Computed values

[r²SCAN] Li2SnTeO6 in Pnn2: bulk modulus = 111 GPa
[r2SCAN+rVV10] Cu2GeTeS2 in Imm2: bulk modulus = 75 GPa
[r²SCAN] SrIr2O6 in P-31m, no. 162: bulk modulus = 105 GPa
[r²SCAN] Y4ThN4 in I4/m: bulk modulus = 129 GPa
[r²SCAN] Tm3Ru2Ge3 in Cmcm, no. 63: bulk modulus = 118 GPa
[r2SCAN+rVV10] ScHf2N3 in C2/m, no. 12: bulk modulus = 263 GPa
[r2SCAN+rVV10] BaCaMgBi2 in Cmc21, no. 36: bulk modulus = 34 GPa
[r2SCAN+rVV10] wolframite-type ScTaO4 in P2/c, no. 13: bulk modulus = 191 GPa
[r2SCAN+rVV10] LiPrIn2 in Cmcm, no. 63: bulk modulus = 52 GPa
[r2SCAN+rVV10] IrGe in Pnma, no. 62: bulk modulus = 194 GPa
[r²SCAN] Sc3CdN in Pm-3m: bulk modulus = 111 GPa
[r²SCAN] Ag2MnSnS4 in I-4, no. 82: bulk modulus = 57 GPa
[r2SCAN+rVV10] BaBi2O6 in P-31m: bulk modulus = 80 GPa
[r²SCAN] Ni2ZrAl in Fm-3m: bulk modulus = 164 GPa
[r2SCAN+rVV10] PdIn3Sn4 in I4/mmm, no. 139: bulk modulus = 62 GPa
[r²SCAN] Hf4AlC3 in P63/mmc: bulk modulus = 178 GPa